amorphous InGaZnO4 of low density (5.24 g/cm³), O atom (neighbours Ga at 1.89 Å (which has 4 O), In at 2.12 Å (3 O), In at 2.15 Å (5 O); 3.39 Å from the defect) at an O vacancy (charge 0; the missing O was bonded to 2 In and 2 Zn; nearest metals In at 1.5 Å, Zn at 2.3 Å, In at 2.3 Å, Zn at 3.3 Å and Ga at 3.4 Å) by r2SCAN (remark: not checked against measurements; a learned potential made the glass; with the core hole its sign may differ) => initial-state contribution to the O 1s binding energy shift from the average over O atoms in the defect-free film 0.11 eV, initial-state chemical shift of the O 1s XPS binding energy from the same atom's defect-free value -0.39 eV